Compound & Symmetry & System & Functional & Remark & Result & lab value \\
\hline
romarchite (stannous oxide) & - & (001)-plane biaxial strain: +1.6% & PBE+D3(BJ) & - & calculated electronic band gap 0.22 eV & unstrained SnO (P4/nmm): band gap = 0.7 eV (indirect, approximate) \\
monoclinic IrRhCo$_2$ & Cm & - & optB88-vdW & - & magnetic moment 0.56 μB per atom & - \\
trigonal FeCoNi & P3m1 & - & EAM (force field) & - & volume per atom 11.2 A^3/atom & - \\
RuTiSr2O6 & I4/m & at the lattice parameters of Sr2HfRuO6 & r²SCAN+rVV10 & - & calculated electronic band gap 0.00 eV & - \\
V2O5 & Cmcm & - & LAK & - & calculated electronic band gap 2.52 eV & V2O5 (Pmmn): band gap = 2.2 eV (indirect) \\
monoclinic GaAlSe$_3$ & Cm & - & PBE+D3(BJ) & doubtful & hole effective mass (harmonic mean over directions) 0.787 m_e & - \\
cubic ZrVCl$_6$ & Fm-3m & - & PBEsol & not the ground state & ΔE$_f$ -1.49 eV atom⁻¹ & - \\
rhombohedral PbSnI$_4$ & R-3m & - & r²SCAN+rVV10 & - & electron band mass 0.36 m_e & - \\
AuCu3-type MgPd$_3$ & - & - & PET-OMat-S (machine-learned potential) & - & bulk elastic modulus 127 GPa & - \\
hexagonal Zr$_2$Mo$_2$C$_3$Si & P6$_3$mc & -1% uniaxial deformation along [0001] & r2SCAN & - & average transverse strain 0.298 % & - \\
monoclinic Ge$_4$S$_2$SeTe & Pm & (001)-plane biaxial strain: +2% & rev-vdW-DF2 & - & strain-induced change in total energy 4.592 meV per atom; avg. in-plane stress (+ = tension) 1.489 GPa & - \\
monoclinic Ge$_2$Si$_3$ & C2/m & (001)-plane biaxial strain: +2.4% & GFN1-xTB (tight binding) & doubtful: the gap is so narrow that the bands may be inverted & hole effective mass (harmonic mean over directions) 0.257 m_e & - \\